Calculated properties

surface reaction CH3C(CH2)(O)C(CH)CH2_ads → CH3C(CH)(O)C(CH)CH2_ads + H_ads on single-crystal Ru(10-11) by harmonic transition-state theory on r2SCAN+rVV10//rev-vdW-DF2 (remark: the same calculation in rev-vdW-DF2 missed its lab check on barriers) => log10 k_f(200 °C) in s⁻¹ 7.2, log10 k_f(300 °C) in s⁻¹ 8.2, log10 k_f(400 °C) in s⁻¹ 9.0, log10 of the backward rate constant in site⁻¹ s⁻¹ at 300 °C and unit coverages 6.7